Computed values

compound  space group  method  modulus of rigidity [GPa]  modulus of elasticity in tension [GPa]
double perovskite Ba2CaMoO6  -  r2SCAN meta-GGA  68  173
Rb4Ti2NH2OF15  P1  r2SCAN meta-GGA  10  25